Computed values

As measured, undoped HfO2 (phase not stated) has a band gap of 5.8 eV. At the HSE06@PBE level, V_Hf⁰ in tetragonal HfO2 (24-atom cell) shows a theoretical widest gap near the Fermi level of 3.605 eV, a theoretical gap between filled and empty levels of 1.500 eV, a net spin moment of the cell of 4 μB and a largest spin moment on one atom of 0.412 μB.